First-principles data

## ordered Sr0.75Ca0.25O (Pm-3m, cubic)
rigid-ion Morse (force field) results
volume: 16.2 Å³/atom